DFT results

| Compound | Space group | Method | Remark | ΔH_mix relative to SnO2 (P42/mnm) and WO2 (P42/mnm) [meV/atom] |
|---|---|---|---|---|
| SnW3O8 | Immm | r2SCAN | doubtful: the cell and its end members may not have kept one structure | 102.4 |